{"formula": "Pb₃Nb₂HfO₉", "sg": "P3̄m1", "xc": "MACE-MPA-0 (machine-learned potential)", "remark": "without LO-TO splitting", "top optical phonon [cm⁻¹]": 642}
{"formula": "Ga₂Al₂B₃N₇", "sg": "Imm2", "xc": "SevenNet-0 (machine-learned potential)", "remark": "without LO-TO splitting", "top optical phonon [cm⁻¹]": 1093}
{"formula": "Au2SnP2", "sg": "P-3m1", "xc": "PET-MAD-S 1.6 (machine-learned potential)", "remark": "without LO-TO splitting", "top optical phonon [cm⁻¹]": 192}
{"formula": "C6H8Cl2N2Ni", "sg": "P2/c", "xc": "r2SCAN+rVV10", "remark": "without LO-TO splitting", "top optical phonon [cm⁻¹]": 3361}
{"formula": "Al3B2P3As2", "sg": "R3m", "xc": "PET-MAD-S 1.6 (machine-learned potential)", "remark": "without LO-TO splitting", "top optical phonon [cm⁻¹]": 730}
{"formula": "Sr2MgSe3", "sg": "P-3m1", "xc": "DFT (PBEsol)", "remark": "without LO-TO splitting", "top optical phonon [cm⁻¹]": 257}
{"formula": "cubic Na₃SbSe₄", "sg": "I4̄3m", "xc": "DFT (PBEsol)", "remark": "without LO-TO splitting", "top optical phonon [cm⁻¹]": 248}
{"formula": "NiCuIn₂Bi₄", "sg": "P3m1", "xc": "PET-OMat-S (machine-learned potential)", "remark": "without LO-TO splitting", "top optical phonon [cm⁻¹]": 143}
{"formula": "MgAu5Hg2", "sg": "I4/mmm", "xc": "DFT (PBEsol)", "remark": "without LO-TO splitting", "top optical phonon [cm⁻¹]": 237}
{"formula": "Kr", "sg": "P63/mmc", "case": "+2% uniaxial strain along [1-100]", "xc": "DFT-LDA", "remark": "without LO-TO splitting", "top optical phonon [cm⁻¹]": 65}
{"formula": "Sc₂AgCu₂", "sg": "I4/mmm", "xc": "DFT (PBEsol)", "remark": "without LO-TO splitting", "top optical phonon [cm⁻¹]": 233}
{"formula": "Ba₆InAu", "sg": "I4/mmm", "xc": "PET-MAD-S 1.6 (machine-learned potential)", "remark": "without LO-TO splitting", "top optical phonon [cm⁻¹]": 102}